Calculated properties

Y4AuTeS2 in P2/m by r2SCAN -> Te-site V_zz 5.98 ×10²¹ V/m², tellurium electric field gradient (EFG) asymmetry parameter 0.42
Ba₂Cd₂O₂TeS in P3m1 by r²SCAN shifted to the HSE06 gap with spin–orbit coupling -> long-wavelength refractive index 2.25, ε_inf 5.07, optical constant n at 589 nm 2.39, zero-frequency electronic birefringence Δn(0) 0.137, optical birefringence at 589 nm 0.176, direct absorption onset at α = 1 μm⁻¹ 2.73 eV
SrRh₂P₂ in P3₂21 by r2SCAN -> bulk modulus 124 GPa
CaLaPTe in R3m by HSE06 -> calculated band gap E_g 1.35 eV
IrAgBi₆ in C2/m by r²SCAN+rVV10 -> shortest Ir–Bi distance 2.72 Å, shortest Ag–Bi distance 2.84 Å
C₇H₁₄ClN₁₀O₆Sm in P1̄ by r²SCAN+rVV10 (remark: 4f levels left out) -> distance to the convex hull 209 meV per atom, calculated density 2.34 g/cm^3
Yb₄Cu₂Sn₅ in Pmmn by r2SCAN -> Yb spin moment magnitude (with SOC) 0.12 Bohr magnetons
Yb4Ge3Si in Pmm2 by r2SCAN -> λ_dip (reflectance) 580 nm, dip reflectivity R_dip 34 %
YMg₁₄Cu in P6̄m2 by r2SCAN -> hyperbolic bandwidth 0.00 eV, ⟨ε_2^inter⟩ (800–2500 nm) 76
Rh₂ZnGa₂ in P4/mbm by r2SCAN -> optical reflectivity R at 450 nm 43 %, optical reflectivity R at 550 nm 48 %, optical reflectivity R at 633 nm 45 %, optical reflectivity R at 650 nm 45 %
Sc₂SnS in R3m by r2SCAN -> formation energy -1.35 eV/atom
AgPuRuO₆ in C2/c by r²SCAN+U -> largest local spin moment inside an integration sphere 2.72 Bohr magnetons